Computed values

Formula & Symmetry & Case & Method & Result \\
\hline
CuNiLa$_2$Ge$_2$ & P$\bar{6}$m2 & (11$\bar{2}$0) slab, 6.2 Å slab & HISS+SOC & computed band gap 0.0 eV \\
PdNi4 & I4/mmm & (100) surface, 8.9 Å film & DFT-r2SCAN & surface energy 2.1 J/m² \\